Si(100)-(2×1) surface with every surface dimer terminated by one Cl per atom, etch step (*Si)2(*SiCl)SiCl + H(g) → (*Si)2SiHCl + *SiCl• (H• breaking the Si-Si dimer bond), 1.18 nm² surface cell | r2SCAN+rVV10 (remark: not checked against measurements) | pre-reaction adsorption energy, negative for a bound state: -0.07 eV | product energy with respect to the separated reactants: -1.29 eV